[TASK on r2SCAN geometries] W-doped rutile GeO2 (P42/mnm) with 2.08% of the Ge sites substituted (7.5×10²⁰ cm⁻³), neutral-dopant supercell, cell held at the pristine r2SCAN lattice, point symmetry mmm at the site, spin-orbit coupling omitted (remark: not checked against measurements; another form is close in energy, and other methods may prefer it): mean energy of the second-lowest minority-spin W d level in the conduction band above the valence band edge = 5.55 eV, lower edge of the second-lowest minority-spin W d band in the conduction band relative to the VBM = 5.43 eV, upper edge of the second-lowest spin-minority W d level lying in the CB, above E_VBM = 5.80 eV, occupation of the second-lowest resonant W d level in the conduction band, spin-minority channel = 0.0 %, W projection of the second-lowest W d level in the minority-spin conduction band = 64 %